Computed values

Calculations on PtAg3 [Pm-3m] with rev-vdW-DF2 yield an electronic density of states near the Fermi level (within about 0.2 eV) of 0.318 states/eV per atom, an average Fermi velocity of 8.866 10⁵ m/s, a G_VRH of 37.93 GPa, a Hill-averaged Young's modulus of 103.8 GPa, an elastic constant C11 of 158.6 GPa and an elastic constant C12 of 117.0 GPa. Calculations on TiMo [Cmmm] with LDA yield an electronic density of states near the Fermi level (within about 0.2 eV) of 1.062 states/eV per atom and a ΔE (vs. Cmme phase) of -81.17 meV/atom. Calculations on FeOCl [P2/c] with rev-vdW-DF2 yield a shortest Cl–neighbor distance in the first coordination shell of 2.347 Å and a longest center-to-vertex distance in the Cl coordination polyhedron of 2.347 Å. Calculations on InGaSSe [Pm] (-0.75% uniaxial strain along [100]) with LDA yield a direction-averaged hole mass m_h (harmonic mean) of 0.179 mₑ.